Calculated properties

PBEsol run on Ir1 Rh1 Ti4(101) (P4/mmm, No. 123), 8.7 Å film finished: surface energy γ = 2.57 J m-2
LDA run on Hf2 In3 Mg1(110) (P4/mmm, No. 123), 6.6 Å film (remark: doubtful: it includes the strain energy of another functional's geometry) finished: surface energy γ = 1.32 J m-2
PET-OMAD-S (machine-learned potential) run on Pb2SeTe (R3m), (11-20) surface, 8.7 Å film finished: surface energy γ = 0.31 J m-2
LDA run on As1 Mg1 Pt1(110) (F-43m, No. 216), 6.4 Å film (remark: doubtful: it includes the strain energy of another functional's geometry) finished: surface energy γ = 1.22 J m-2